Simulation summary

LDA run on Fe₂PtNi₉ intermetallic (P4/mmm) finished: density of states within about 0.4 eV of the Fermi energy = 1.137 states/eV per atom, electron spin polarization in an energy window around E_F = -50.62 %, maximum atom-resolved spin moment = 2.773 μB
rev-vdW-DF2 run on 1T-titanium(IV) telluride (P3̄m1) finished: density of states within about 0.2 eV of the Fermi energy = 0.486 states/eV per atom, average v_F = 4.201 10⁵ m/s
PBEsol run on chalcopyrite CGSe finished: lattice parameter a = 5.575 Å, cell length c = 11.08 Å, volumetric mass density = 5.616 g cm⁻³, mean nearest-neighbor separation = 2.397 Å, shortest interatomic distance involving Cu = 2.385 Å; vs measured: a = 5.618, c = 11.01 Å (chalcopyrite, 298 K), density 5.56 g/cm³ (chalcopyrite)
r²SCAN run on Ba₃Sn₂ intermetallic (P4₃2₁2), uniaxially strained by -1% along [001] finished: calculated min. direct gap = 0.778 eV
HSEsol run on iron dichloride (FeCl₂), ultrathin sheet finished: magnetic moment per atom = 1.33 μB per atom
GFN1-xTB (tight binding) run on GeSi₂N₄ (Cc), -0.75% isotropic strain within the (001) plane finished: atomic volume = 10.8 Å³/atom
MACE-MPA-0 (machine-learned potential) run on magnesium cadmium zinc oxide (MgCd₃Zn₄O₈) (P3m1), +2% biaxial strain in (0001), no Poisson relaxation finished: total energy per atom referenced to zero strain = 7.774 meV per atom, ⟨σ_∥⟩ (tension positive) = 4.278 GPa
PBEsol run on gallium aluminum nitride (GaAlN₂) (P3m1), +2% isotropic strain within the (0001) plane finished: strain along the (0001) plane normal = -1.037 %
PET-OMat-S (machine-learned potential) run on Ge2SeTe (P3m1), +0.75% uniaxial strain along [11-20] finished: atomic volume = 26.1 Å³/atom
HSE06 run on MgY2O4 (I4/mmm) finished: calculated min. direct gap = 4.721 eV
revTPSS run on hafnium zirconium oxide (HfZr₃O₈) (Pm) finished: calculated band gap E_g = 4.44 eV
r²SCAN run on LaPd2Ge2 (I4/mmm), +2.25% shear strain between [100] and [001] finished: mean nearest-neighbor separation = 2.676 Å, shortest La–neighbor distance in the first coordination shell = 3.296 Å, longest La–neighbour distance in the first coordination sphere = 3.402 Å
LDA run on bismuth aluminum sulfide (BiAlS₃) (R3c), at p = 1.5 GPa finished: atomic volume = 20.0 Å³/atom
PBE+D3(BJ) run on InVN₂Cl₂ (Cm), -3% biaxial strain in (100), no Poisson relaxation finished: calculated band gap E_g = 1.30 eV
HSE06@PBE run on zinc bismuth telluride (ZnBi₂Te₄), ultrathin sheet, biaxially strained in plane by +1.2% finished: calculated band gap E_g = 0.97 eV
PBE run on HfVCN (R3m) finished: density of states within about 0.2 eV of the Fermi energy = 0.467 states/eV per atom, average v_F = 3.853 10⁵ m/s